First-principles data

1. Co₃Ni₃Cu [P2/m]: r2SCAN energy above the convex hull of competing phases 16 meV/atom, density of states at the Fermi energy 0.66 per eV per atom